Calculated properties

amorphous Ge<sub>28</sub>Te<sub>45</sub>S<sub>17</sub>Se<sub>10</sub> / r2SCAN+rVV10 (remark: a learned potential made the glass; its conductivities tend to be high) / κ<sub>min</sub> (Cahill-Pohl, 300 K) 0.27 W/(m K) / high-temperature limit of the Cahill-Pohl minimum thermal conductivity 0.27 W/(m K) / speed of sound (longitudinal) 2.32 km s⁻¹ / S-wave velocity 1.30 km s⁻¹